Simulation summary

Ta_ad on Al-terminated D0_22-Al<sub>3</sub>Ta(101), non-reconstructed surface, lowest-γ termination | RPBE (remark: not checked against measurements; its lowest form is Ta on Al's site plus Al adatom; this ideal face wouldn't be stable in equilibrium) | effective formation energy for the stoichiometric composition of the bulk at 300 °C, relative to that bulk 0.15 eV
a-InGaZnO<sub>4</sub> cooled at a rate of 270 × 10¹² K/s, Ga atom (bonded to 4 O; 3.55 Å from the defect) at an O vacancy (charge 0; the missing O was bonded to 2 In and 1 Ga; nearest metals Ga at 1.6 Å, In at 1.7 Å, In at 2.5 Å, In at 3.5 Å and In at 3.5 Å) | r²SCAN (remark: not checked against measurements; a learned potential made the glass; with the core hole its sign may differ) | initial-state gallium 1s core-electron binding energy minus its mean value in the film without defects -0.02 eV | initial-state Ga 1s core-level shift (CLS) from the same atom's binding energy in the pristine structure -0.04 eV
the aqueous cleavage of the Si-N bond of Si(NHSiH3)(OH)2-NHSiH3 (a cluster model of silicon nitride) by water, 3 further explicit waters, in pure water, associative path | r²SCAN-D4/SMD//B3LYP-D4 (remark: this method missed its lab check) | ΔG of the reactant complex vs. separated reactants (25 °C) 7.2 kJ/mol | first transition-state Gibbs energy referenced to infinitely separated reactants (silicon–oxygen bond formation and 2 hydrogen transfers, 25 °C) 74.6 kJ/mol | Gibbs energy change from the separated reactants to the first intermediate (adduct) at 25 °C 76.4 kJ/mol | ΔG(separated reactants → TS2) at 25 °C (H transfer) 77.2 kJ/mol | G(INT2, adduct) − G(separated reactants) at 25 °C 21.3 kJ/mol | ΔG of the product complex vs. separated reactants (25 °C) -22.1 kJ/mol
a-SiO<sub>2</sub> with 4.1 surface OH sites per nm², etch step (*O)3SiF + FNO(g) → (*O)2SiF2 + *ONO (FNO breaking the Si-O back bond), cleavage of the 1.60 Å bond of the Si initially coordinated by F at 1.58 Å and O at 1.60, 1.61 and 1.63 Å, cell area 1.45 nm² | transition-state theory on rev-vdW-DF2//r²SCAN+rVV10 (remark: r2SCAN+rVV10 missed its lab check on barriers; a lower path may exist; one patch of a glass that a learned potential made; one site of one small amorphous model; the reference surface relaxed to a lower form; the surface is metastable, as it has a lower form) | log base 10 of the number of barrier crossings per second per open site from the gas at 25 °C and 1 Torr -1.3 | log base 10 of the number of barrier crossings per second per open site from the gas at 250 °C and 1 Torr -0.2 | log base 10 of the number of barrier crossings per second per open site from the gas at 600 °C and 1 Torr 0.6 | base-10 logarithm of the first-order rate constant in s⁻¹ for reaction of the adsorbed reactant at 25 °C 2.3 | base-10 logarithm of the first-order rate constant in s⁻¹ for reaction of the adsorbed reactant at 250 °C 6.1 | base-10 logarithm of the first-order rate constant in s⁻¹ for reaction of the adsorbed reactant at 600 °C 8.1
gas-phase dissociative ionization e⁻ + TiF4(py) → TiF4 + pyridine⁺ + 2 e⁻, py: pyridine | r²SCAN-D4//ωB97X-D3(BJ) (remark: not checked against measurements) | thermochemical threshold at 0 K 9.68 eV
monolayer H-MoTe2 on a polar monolayer of α-In2Se3, 2×2 on √3×√3 cells, rotated by 30°, the polar layer strained to fit, the polar layer's dipole away from H-MoTe2, which lies on its sixfold side | r²SCAN+rVV10 (remark: not checked against measurements; rough, as the gap is nearly or fully closed) | valence band offset (H-MoTe2's edge minus the polar layer's) 1.343 eV | valence band edge of H-MoTe2 relative to the vacuum below the polar layer -4.210 eV | conduction band offset (H-MoTe2's edge minus the polar layer's) 1.201 eV | conduction band edge of H-MoTe2 relative to the vacuum below the polar layer -3.020 eV
gaseous Al2Cl6, name: aluminium trichloride dimer | ωB97M-V//ωB97X-D3(BJ) (remark: not checked against measurements; unsure, as CCSD(T) disagrees) | VDE (rearranged anion) 4.62 eV
amorphous HfO<sub>2</sub> film surface with an areal OH density of 6.7/nm², (cyclopentadienyl)tris(dimethylamido)hafnium adsorbed on a full inhibitor layer of methanethiol (bound by MeSH + OH* → CH3S* + H2O; 3.3 per nm²), surface cell area 1.19 nm², p = 10 Pa | transition-state theory on ωB97M-V//r²SCAN+rVV10 (remark: not checked against measurements; one patch of a glass that a learned potential made; with estimated vibrations) | common logarithm of the fraction of sites occupied by the intact molecule at equilibrium at 250 °C, disregarding reactions -4.9